crystal, space group, case, functional, average surface energy [J/m2], isotropic part of the mean tensile surface stress [N/m]
tetragonal YHfAu₄, P4/mmm, "(001) slab, half a plane of Au termination above Au and Hf and, on the other side, half a plane of Au termination above Y", r2SCAN, 1.63, 2.0
orthorhombic SrIrO₃, -, "(010) slab, O termination above Ir and, on the other side, SrO termination above O", r2SCAN, 1.28, 5.7
orthorhombic Cu₂ZnGeSe₂S₂, Fmm2, "(010) slab, ZnGeS₂ termination above Cu₂Se₂ and, on the other side, Cu₂Se₂ termination above ZnGeS₂", r2SCAN, 0.52, 0.9
tetragonal Mn₃Co₄Al, I4/mmm, "(101) slab, half a plane of Co termination above Al and, on the other side, half a plane of Co termination above Mn, Co and Mn", r2SCAN, 2.64, -0.6
tetragonal Ni₃Cu, P4/mmm, "(001) slab, Cu termination above Ni and, on the other side, Ni termination above Ni and Ni", r2SCAN, 2.08, 2.0
Li3Ta12O31, Pm, "(001) surface, ending in O over LiTaO2, TaO, O and O and, on the other side, ending in O over O and Ta2O2", r2SCAN, 1.00, 2.6
monoclinic Ni₄Ge₃Si, Pm, "(100) slab, half a plane of Ge termination above Ni and, on the other side, half a plane of Ge termination above Ge and 2 Ni", r2SCAN, 1.82, 2.6
CaZn5, P6/mmm, "(10-11) surface, ending in half a plane of Zn over Zn and Zn and, on the other side, ending in half a plane of Zn over CaZn2", r2SCAN, 1.14, 1.0